WC predicts that orthorhombic ordered AlP0.2As0.2Sb0.6 (No. 44) (at 1 GPa) has a calculated smallest direct gap of 0.875 eV.
PBEsol predicts that MgAg2Zn3 (P6/mmm) (on the lattice of MgPd2Zn3) has an out-of-plane (c-axis) ρλ product of 9.496 10⁻¹⁶ Ω m².
PBEsol+D3(BJ) gives trigonal Ga3P2As (No. 156) a V/N of 20.9 Å³/atom.
PBEsol predicts that hexagonal Ti2PtNiAl2 (No. 187) has a bulk modulus K of 160 GPa.
LDA predicts that cubic Cs2RbPF6 (No. 225) has a V/N of 18.2 Å³/atom.
HSE06 gives tetragonal CaCuTeF (No. 129) (+1.5% biaxial strain in the (001) plane) a V/N of 19.4 Å³/atom.
r2SCAN predicts that tetragonal CsRbTeF4Br2 (No. 119) has a mean electronic dielectric constant ε∞ of 2.733, a n_avg (long-wavelength limit, mean over directions) of 1.653 and a ne − no of 0.401.
PBEsol gives tetragonal Al2Se5 (No. 87) (+2% uniaxial strain along [100], other dimensions held) an E(ε) − E(0) of 1.656 meV atom⁻¹ and an axial stress under uniaxial loading (tensile positive) of 1.093 GPa.
PBEsol gives AgCuCdSnSe4 (I-4) a ΔEf of -0.32 eV atom⁻¹.
HSEsol+SOC predicts that rhombohedral TaSe2 (No. 166) (+2.25% shear strain between [1-100] and [11-20]) has a calculated band gap of 0.00 eV. When unstrained TaSe2 (2H, P63/mmc) is measured, the band gap is 0 eV (a metal, no gap).
optB88-vdW gives In3Ga2N4As (R3m) (+1.5% uniaxial strain along [0001]) a density of states within about 0.2 eV of the Fermi energy of 0.041 states/eV per atom.
HSE06 predicts that rhombohedral Ba2OsBiO6 (No. 148) (at 6 GPa) (remark: not the ground state) has a max. atomic spin moment ms of 1.667 Bohr magnetons.
LAK predicts that L12 Ni3Fe has a ΔEf of -0.13 eV atom⁻¹.
DD-RSH-CAM predicts that Li3TaS4 (P-43m) has a calculated smallest direct gap of 6.082 eV.
PBEsol predicts that monoclinic Mg3Zn3S2Te4 (No. 8) has a bulk modulus K of 48 GPa.
PBEsol predicts that hexagonal NbIrCo (No. 194) (+3.6% uniaxial strain along [11-20]) has a softest optical mode frequency at q = 0 (negative if unstable) of 78.16 cm-1.
PBEsol gives tetragonal Ag2CdSiSe4 (No. 121) a bulk modulus K of 58 GPa.
MACE-MPA-0 (machine-learned potential) gives orthorhombic W3S8O (No. 65) a V/N of 25.8 Å³/atom.
r²SCAN+D3(BJ) gives hexagonal WHfS4 (No. 187) (on the lattice of WMoS4) a softest optical mode frequency at q = 0 (negative if unstable) of 23.82 cm-1.
HSE12s predicts that LaTiC (Pmmn) (on the lattice of LaScC) has a calculated band gap of 0.00 eV.
HSE06 gives cubic CsRbSe (No. 216) a softest optical mode frequency at q = 0 (negative if unstable) of 65.74 cm-1.
HSE06 gives cubic Sr2Au (No. 225) an elastic modulus C44 of 1.57 GPa and a νH of 0.387.
r²SCAN+rVV10 predicts that trigonal ordered AlAs0.5Sb0.5 (No. 156) (+0.5% biaxial strain in the (0001) plane) has a calculated band gap of 0.71 eV.
r2SCAN predicts that orthorhombic NaLi2Se9 (No. 44) has a density of states within about 0.4 eV of the Fermi energy of 0.280 states/eV per atom.